Computed values

A sheet of Cl₄F₂Zr₃ (εyy = +1.5%, other strain components zero, y in-plane and ⊥ shortest lattice vector) was studied in PW91, where its orientationally averaged effective hole mass (harmonic average) equals 0.527 m0.
YIn₂AlN₄ (yttrium indium aluminum nitride) (space group I-4m2, tetragonal) was studied in r²SCAN (remark: doubtful), where its orientationally averaged effective hole mass (harmonic average) equals 1.155 m0.
Within rVV10, hexagonal cadmium(II) selenide (remark: doubtful: the gap is so narrow that the bands may be inverted) is found to have an orientationally averaged effective hole mass (harmonic average) of 0.084 m0. Measurements on it find a hole mass of 0.6 m_e (density-of-states).
Within GGA-PBE, rock-salt SrTe (space group Fm-3m) (remark: without LO-TO splitting) is found to have a highest-frequency Γ mode without LO–TO splitting of 117 cm^-1.